Calculated properties

Compound  Symmetry  Functional  Result
intermetallic La4NiGa12  Im-3m, no. 229  r2SCAN  unscreened Drude plasma frequency ħω_p 3.58 eV; lowest plasmon frequency 13.59 eV; plasmonic quality factor −ε1/ε2 at 633 nm 0.39; solar absorptance αs (opaque) 31 %; luminous transmittance of a 10 nm thick film 15 %; absorptive part ε2 of the interband dielectric function averaged from 800 to 2500 nm 56
intermetallic ZnBi  P63/mmc, no. 194  r2SCAN+rVV10  unscreened Drude plasma frequency ħω_p 8.41 eV; minimum unscreened plasma energy over polarizations 7.57 eV; lowest plasmon frequency 12.68 eV; plasmonic quality factor −ε1/ε2 at 633 nm 0.71; solar absorptance αs (opaque) 23 %; luminous transmittance of a 10 nm thick film 17 %
Mg2Rh2Ge  Immm  r2SCAN  unscreened Drude plasma frequency ħω_p 5.84 eV; minimum unscreened plasma energy over polarizations 4.54 eV; lowest plasmon frequency 17.07 eV; plasmonic quality factor −ε1/ε2 at 633 nm 0.19; solar absorptance αs (opaque) 42 %; luminous transmittance of a 10 nm thick film 40 %
Sc3MgC (scandium magnesium carbide)  P63/mmc, no. 194  r2SCAN  unscreened Drude plasma frequency ħω_p 2.08 eV; minimum unscreened plasma energy over polarizations 1.63 eV; lowest plasmon frequency 11.60 eV; solar absorptance αs (opaque) 50 %; luminous transmittance of a 10 nm thick film 37 %; hyperbolic bandwidth 0.00 eV
VMoB (vanadium molybdenum boride)  Pnma, no. 62  r2SCAN  unscreened Drude plasma frequency ħω_p 3.58 eV; minimum unscreened plasma energy over polarizations 3.09 eV; lowest plasmon frequency 23.87 eV; solar absorptance αs (opaque) 41 %; luminous transmittance of a 10 nm thick film 18 %; hyperbolic bandwidth 0.00 eV
YbRuRhGe2 (ytterbium ruthenium rhodium germanide)  I-4m2, no. 119  r2SCAN  unscreened Drude plasma frequency ħω_p 3.66 eV; minimum unscreened plasma energy over polarizations 3.40 eV; lowest plasmon frequency 14.88 eV; solar absorptance αs (opaque) 48 %; luminous transmittance of a 10 nm thick film 29 %; hyperbolic bandwidth 0.00 eV
Zr2PdPt5  Pbam  r2SCAN  unscreened Drude plasma frequency ħω_p 2.38 eV; lowest plasmon frequency 12.84 eV; solar absorptance αs (opaque) 43 %; luminous transmittance of a 10 nm thick film 11 %; hyperbolic bandwidth 0.00 eV; absorptive part ε2 of the interband dielectric function averaged from 800 to 2500 nm 11
Lu7Te (lutetium telluride)  Cmcm, no. 63  r2SCAN  unscreened Drude plasma frequency ħω_p 2.03 eV; minimum unscreened plasma energy over polarizations 1.23 eV; lowest plasmon frequency 14.06 eV; solar absorptance αs (opaque) 48 %; luminous transmittance of a 10 nm thick film 28 %; hyperbolic bandwidth 0.00 eV
Cs2TlF6 (cesium thallium fluoride)  Fm-3m, no. 225  r2SCAN  unscreened Drude plasma frequency ħω_p 0.63 eV; lowest plasmon frequency 0.47 eV; transparency window width above the plasmon energy 0.46 eV; solar absorptance αs (opaque) 85 %; luminous transmittance of a 10 nm thick film 66 %; absorptive part ε2 of the interband dielectric function averaged from 800 to 2500 nm 1.0
copper disulfide (CuS2)  Pnnm, no. 58  r2SCAN  unscreened Drude plasma frequency ħω_p 4.98 eV; minimum unscreened plasma energy over polarizations 4.43 eV; lowest plasmon frequency 2.12 eV; transparency window width above the plasmon energy 0.40 eV; plasmonic quality factor −ε1/ε2 at 633 nm 0.77; solar absorptance αs (opaque) 48 %
YSc2RhIn3Ge2  Amm2, no. 38  r2SCAN  unscreened Drude plasma frequency ħω_p 2.72 eV; minimum unscreened plasma energy over polarizations 2.63 eV; lowest plasmon frequency 14.12 eV; solar absorptance αs (opaque) 50 %; luminous transmittance of a 10 nm thick film 20 %; hyperbolic bandwidth 0.00 eV
NpAs2  P4/nmm  r2SCAN  unscreened Drude plasma frequency ħω_p 4.10 eV; minimum unscreened plasma energy over polarizations 1.00 eV; lowest plasmon frequency 17.88 eV; solar absorptance αs (opaque) 44 %; luminous transmittance of a 10 nm thick film 28 %; hyperbolic bandwidth 0.02 eV
intermetallic SrAuIn  P-62m, no. 189  r2SCAN  unscreened Drude plasma frequency ħω_p 4.24 eV; minimum unscreened plasma energy over polarizations 3.93 eV; lowest plasmon frequency 11.13 eV; plasmonic quality factor −ε1/ε2 at 633 nm 0.67; solar absorptance αs (opaque) 36 %; luminous transmittance of a 10 nm thick film 34 %
intermetallic ZrCuAuAl  P63mc, no. 186  r2SCAN  unscreened Drude plasma frequency ħω_p 3.40 eV; minimum unscreened plasma energy over polarizations 2.89 eV; lowest plasmon frequency 14.04 eV; solar absorptance αs (opaque) 49 %; luminous transmittance of a 10 nm thick film 20 %; hyperbolic bandwidth 0.00 eV
intermetallic Sc3Mg3PtAu2  P-62m, no. 189  r2SCAN  unscreened Drude plasma frequency ħω_p 3.54 eV; minimum unscreened plasma energy over polarizations 2.60 eV; lowest plasmon frequency 4.29 eV; transparency window width above the plasmon energy 0.00 eV; plasmonic quality factor −ε1/ε2 at 633 nm 0.58; solar absorptance αs (opaque) 38 %
intermetallic RhPdBi  P4/nmm, no. 129  r2SCAN  unscreened Drude plasma frequency ħω_p 3.14 eV; minimum unscreened plasma energy over polarizations 2.24 eV; lowest plasmon frequency 13.48 eV; plasmonic quality factor −ε1/ε2 at 633 nm 0.32; solar absorptance αs (opaque) 39 %; luminous transmittance of a 10 nm thick film 22 %